DFT results

At the HSE06 ΔSCF on r2SCAN+rVV10 geometries level, a C atom (bonded to 2 O and C) of intact adsorbed acetic acid on bare Cu2O(111) (coverage 0.81 per nm²) (remark: its lab check passed, but had no case like this; another termination may be more stable; the surface is metastable, as it has a lower form; includes a rearrangement of the slab; less sure, as electrons probably drifted into a level that the hole pulls down) shows a core-level C 1s binding energy (from the vacuum level of the adsorbate-free surface, calibrated to one measured line) of 294.09 eV.
According to r2SCAN ΔSCF on r2SCAN+rVV10 geometries, a C atom (bonded to H, N and C) of intact adsorbed pyridine on bare (100) face of diamond, reconstructed 2×1 with symmetric dimers (areal coverage of 0.99 per square nanometer) has a core-level C 1s binding energy (from the vacuum level of the adsorbate-free surface, calibrated to one measured line) of 291.02 eV, a core-level C 1s binding-energy shift (relative to the substrate's own line) of 0.07 eV, an initial-state part of the C 1s shift (relative to the substrate's own line) of -0.58 eV and a final-state (screening) part of the C 1s shift (relative to the substrate's own line) of 0.65 eV.
According to r2SCAN ΔSCF on r2SCAN+rVV10 geometries, a C atom (in C2H5Al; bonded to 3 H and Al) of reacted AlMe2Cl (split into C2H5Al (on Ta), H (on Ta) and Cl (on Ta)) on bare Ta(110) (coverage 0.81 per nm²) (remark: its lab check passed, but had no case like this; other products may be lower; a charge-transfer final state, so the main line may lie higher) has a core-level C 1s binding energy (from the Fermi level, calibrated to one measured line) of 283.52 eV.
At the PBEsol ΔSCF on r2SCAN+rVV10 geometries level, a C atom (bonded to 3 H and N; one of 4 alike) of intact adsorbed W(NtBu)2(NMe2)2 on uncovered (0001) face of ruthenium (areal coverage of 0.63 per square nanometer) (remark: its lab check passed, but had no case like this; partly dissociated, with a bond stretched by over 18%; at best metastable, as a reacted form is lower) shows a core-level C 1s binding energy (from the Fermi level, calibrated to one measured line) of 285.19 eV.